formula & space group & method & result \\
\hline
monoclinic Ni$_2$Al & P2/m, #10 & derived from the RPA on formation and cohesion (on PBEsol's orbitals) & RPA heat of formation per unit mass 0.925 kJ/g \\
rhombohedral LaMnO$_3$ & R$\bar{3}$c, #167 & r2SCAN & net magnetization 0.8 Bohr magnetons per atom \\